DFT results

Cd1 Te3 Zn2 [Cmc2₁]; DFT (r2SCAN); cell volume per atom 30.7 Å^3/atom